First-principles data

* Ir₈Rh₂Co (001) surface in #12, 11.6-Å-thick slab: PBEsol magnetic moment 0.1 μB per atom